First-principles data

transition-state theory on optB88-vdW//r2SCAN+rVV10 gives the reaction O-H* + HfCl4 → O-HfCl3* + HCl at a full inhibitor layer of benzotriazole (bound by benzotriazole + OH* → C6H4N3* + H2O; 2.1 per nm²), less one molecule per cell, on amorphous SiO2 with 4.1 OH per nm² (1.45 nm² cell, gas at 10 Pa) (remark: not checked against measurements; one patch of a glass that a learned potential made; the reference layer relaxed to a lower form; the slab has a lower form; with estimated vibrations) an Arrhenius activation energy E_a with the adsorbed state as initial state, T = 250 °C of 1.18 eV, a log10 of the forward rate constant from the adsorbed state (s⁻¹) at 250 °C of 1.7, a log10 of the rate constant of the reverse reaction in s⁻¹ at 250 °C of 10.9 and a lg of the reactive collision probability at the surface at 250 °C of -2.2.